Simulation summary

[r2SCAN] Na2Mg2O3 (space group P21/c): enthalpy of formation = -2.2 eV atom⁻¹
[r2SCAN] Co4Ni3 (space group P63/m): enthalpy of formation = 0.0 eV atom⁻¹
[r2SCAN] monoclinic S2Ti3Zr2 (space group No. 12): enthalpy of formation = -1.0 eV atom⁻¹
[r2SCAN] orthorhombic AgCuZn6 (space group No. 25): enthalpy of formation = -0.1 eV atom⁻¹